formula & symmetry & method & mean separation ⟨d⟩ between niobium and its 8 closest neighbors [Å] \\
\hline
Nb$_{2}$VW$_{9}$ & Immm & r²SCAN & 2.759 \\